DFT results

PBEsol+SOC run on tetragonal TiAu₂ in I4/mmm, tetragonal, biaxially strained by +2.4% in the (100) plane finished: magnetic moment per atom = 0.13 μB per atom
DFT (PBEsol) run on orthorhombic Ni₅Sn in Cmmm, orthorhombic finished: magnetic moment per atom = 0.04 μB per atom
mBEEF run on rhombohedral Ba₂OsBiO₆ in R-3, rhombohedral, under an applied pressure of 6 GPa (remark: not the ground state) finished: magnetic moment per atom = 0.30 μB per atom
BLYP run on tetragonal TiTaCd₂ in P4/mmm, tetragonal finished: magnetic moment per atom = 0.25 μB per atom
PBEsol+SOC run on CuAl2-type iron digermanide, under an applied pressure of 3 GPa finished: magnetic moment per atom = 0.37 μB per atom
BLYP run on monoclinic Ir₂CoNi in C2/m, monoclinic, +0.75% [100] uniaxial strain finished: magnetic moment per atom = 0.63 μB per atom
WC run on orthorhombic V₂Zn₅In in C222, orthorhombic finished: magnetic moment per atom = 0.62 μB per atom
HSE06+D3(BJ) run on triclinic AuO₂F₆ in P-1, triclinic, under an applied pressure of 4 GPa finished: magnetic moment per atom = 0.11 μB per atom